Calculations on tetragonal TiZrAs (I4/mmm, #139) (at 5 GPa) with r2SCAN+SOC yield an average DOS within approximately ±0.2 eV of the Fermi level of 0.473 states/eV per atom.
Calculations on tetragonal Mn$_2$Sr$_2$OTe$_2$F$_2$ (I4/mmm, #139) (-1.5% uniaxial strain along [110]) with DFT (r2SCAN) yield a computed band gap of 1.1 eV.
Calculations on orthorhombic ordered ZnS$_{0.6}$Se$_{0.2}$Te$_{0.2}$ (Imm2, #44) with DFT (r2SCAN) (remark: doubtful) yield a harmonic average of the effective mass of holes over crystal directions of 0.491 m_e.
Calculations on hexagonal MoN (P6$_3$/mmc, #194) with HISS yield an average DOS within approximately ±0.2 eV of the Fermi level of 0.246 states/eV per atom.
With r2SCAN+D3(BJ), we obtain for Al2SeSCl2 (P-1) a harmonic average of the effective mass of holes over crystal directions of 1.376 m_e, a max. Γ phonon freq. (computed cell) of 571.1 cm-1 and a ΔH$_{mix}$ relative to AlSCl (C2/m) and AlSeCl (C2/m) of 0.878 meV/atom.
With B1WC, we obtain for trigonal ordered Cd$_{0.5}$Hg$_{0.5}$Te (P3m1, #156) a computed direct band gap of 0.669 eV.
With DFT (r2SCAN), we obtain for orthorhombic AlBN$_2$ (Pmc2$_1$, #26) (at 4 GPa) a computed direct band gap of 5.326 eV.
With r2SCAN+rVV10, we obtain for tetragonal Mo$_2$CrTa$_3$ (P4/mmm, #123) an average DOS within approximately ±0.2 eV of the Fermi level of 0.813 states/eV per atom.
Calculations on hexagonal Co$_2$CuAgO$_4$ (P$\bar{6}$m2, #187) (on the lattice of AgCuFe2O4) with HSE03 yield a computed band gap of 1.9 eV.
Calculations on tetragonal BaO2 (I4/mmm) (-4.5% biaxial strain in the (110) plane) with DFT (r2SCAN) yield a total energy per atom referenced to zero strain of 43.77 meV/atom and an average in-plane stress (tensile positive) of -10.21 GPa.
Calculations on cubic InNiRhSc (F$\bar{4}$3m, #216) with hybrid DFT (HSE06) yield a formation energy from the elements of -0.7 eV atom⁻¹.
With DFT-PBEsol, we obtain for rhombohedral LuNaTe$_2$ (R$\bar{3}$m, #166) a CBM effective mass of 0.41 m_e.